First-principles data

DFT (r2SCAN) predicts that Mo$_3$Ir$_2$Cu$_3$ (space group R32, #155) has a density of states N(E) averaged over approximately E$_F$ ± 0.4 eV of 0.648 states/eV per atom.